{"compound": "I-42d ZnSnSb2(101) with a P21/m V2O5(001) overlayer", "method": "r²SCAN+rVV10", "work of separation [J/m²]": 0.70, "shortest distance across [Å]": 1.89, "interface dipole [eV]": 2.56}
{"compound": "Imma Zn2SnO4(010) [spinel (110)] on F-43m CuI(110)", "method": "r²SCAN+rVV10", "work of separation [J/m²]": 0.81, "shortest distance across [Å]": 2.00, "interface dipole [eV]": -0.50}
{"compound": "I-4 Cu2ZnSnSe4(100) with an Amm2 KNbO3(100) overlayer", "method": "r²SCAN+rVV10", "work of separation [J/m²]": 0.36, "shortest distance across [Å]": 1.86, "interface dipole [eV]": -2.58}
{"compound": "Cmcm MgTi2O5(110) with a Pmc21 AlGaN2(100) [wurtzite (11-20)] overlayer", "method": "r²SCAN+rVV10", "work of separation [J/m²]": 2.20, "shortest distance across [Å]": 1.81, "interface dipole [eV]": 0.77}